Formula  Space group  System  Theory  Result
Mg2Pt2SbTe  P-4m2  -  RPBE  adsorption energy of atomic hydrogen at the GGA-RPBE level -0.23 eV
Ba3Y2O5F2  I4/mmm  -  r²SCAN  B0 92 GPa
Pb7Al16CrSe16S16  P2  -  HSEsol  theoretical band gap 2.21 eV
lithium orthomolybdate  R-3  -  HSE  theoretical band gap 5.95 eV
Sr3LaAl8Th4O24  R32  -  r2SCAN+U  theoretical density 7.42 g/cm3; decomposition energy (negative if stable) 95 meV/atom; total DOS at the Fermi energy 0.32 per eV per atom
(10-11)-oriented K3Na3Bi7Te14 surface  R-3  -  r2SCAN+rVV10  surface energy σ 0.43 J/m^2
rutile TiO2  P42/mnm  (110) surface  r²SCAN  r2SCAN energy change on adsorption of CH4 without dissociation -0.19 eV
Hf4TeO10  P-1  -  r²SCAN  elastic shear modulus 76 GPa; Young's modulus E 193 GPa